B3LYP-D4/C-PCM with no outer waters predicts that the [Hf(HO₂)(OH)(H₂O)₅]²⁺ complex in water (distorted dodecahedral, singlet, ligand bound by 1 O and 1 OH, protonated at coordinated O; ligand, in any protonation state: peroxide) has a bond length from Hf to the ligand's O of 2.087 Å, a bond length from Hf to the ligand's OH of 2.320 Å, a bond length from Hf to hydroxide of 1.983 Å, a shortest bond length from Hf to water of 2.248 Å and a longest bond length from Hf to water of 2.293 Å.
B3LYP-D4/C-PCM with no outer waters gives the aqueous [Hf(O₂)(OH)₄(H₂O)]²⁻ ion (distorted pentagonal bipyramidal, singlet, ligand bound by 2 O; ligand, in any protonation state: peroxide) a bond length from Hf to the ligand's O of 2.089 Å, a shortest bond length from Hf to hydroxide of 2.121 Å, a longest bond length from Hf to hydroxide of 2.140 Å and a bond length from Hf to water of 2.450 Å.